{"compound": "trigonal TaTiS3Te", "space_group": "P3m1", "system": "at 0.5 GPa", "method": "DFT-PBEsol", "electronic density of states near the Fermi level (within about 0.2 eV) [states/eV per atom]": 0.525}